{"formula": "spinel MnFe2O4", "sg": "Fd-3m", "case": "temperature: 300", "xc": "Boltzmann equation in r2SCAN+U", "r2SCAN+U average phonon linewidth-to-frequency ratio at 300 K [%]": 1.9, "κC/(κP + κC) at T = 300 K (r2SCAN+U phonon BTE) [%]": 3.04}
{"formula": "CaVO2", "sg": "R-3m", "xc": "Boltzmann equation in r2SCAN+U", "r2SCAN+U average phonon linewidth-to-frequency ratio at 300 K [%]": 0.7}
{"formula": "TiV2O4", "sg": "Cmmm", "case": "temperature: 300", "xc": "Boltzmann equation in r2SCAN+U", "r2SCAN+U average phonon linewidth-to-frequency ratio at 300 K [%]": 3.7, "κC/(κP + κC) at T = 300 K (r2SCAN+U phonon BTE) [%]": 2.66}
{"formula": "YCu3O2(SeO3)2Cl", "sg": "Pmmn, #59", "xc": "Boltzmann equation in r2SCAN+U", "r2SCAN+U average phonon linewidth-to-frequency ratio at 300 K [%]": 9.4}
{"formula": "Gd3CuO6", "sg": "P-1, #2", "case": "temperature: 300", "xc": "Boltzmann equation in r2SCAN+U", "r2SCAN+U average phonon linewidth-to-frequency ratio at 300 K [%]": 2.6, "κC/(κP + κC) at T = 300 K (r2SCAN+U phonon BTE) [%]": 12.82}
{"formula": "ZnCo3Fe8O16", "sg": "P-4m2, #115", "xc": "Boltzmann equation in r2SCAN+U", "r2SCAN+U average phonon linewidth-to-frequency ratio at 300 K [%]": 1.8}
{"formula": "Fe4OF6", "sg": "C2/c, #15", "xc": "Boltzmann equation in r2SCAN+U", "r2SCAN+U average phonon linewidth-to-frequency ratio at 300 K [%]": 9.4}
{"formula": "MgMo2O5", "sg": "Cmcm, #63", "xc": "Boltzmann equation in r2SCAN+U", "r2SCAN+U average phonon linewidth-to-frequency ratio at 300 K [%]": 3.0}
{"formula": "Mo2O3", "sg": "R-3c, #167", "xc": "Boltzmann equation in r2SCAN+U", "r2SCAN+U average phonon linewidth-to-frequency ratio at 300 K [%]": 0.8}
{"formula": "CrF3", "sg": "R-3c", "xc": "Boltzmann equation in r2SCAN+U", "r2SCAN+U average phonon linewidth-to-frequency ratio at 300 K [%]": 1.1}
{"formula": "MgV4O10", "sg": "P-1", "case": "temperature: 300", "xc": "Boltzmann equation in r2SCAN+U", "r2SCAN+U average phonon linewidth-to-frequency ratio at 300 K [%]": 15.4}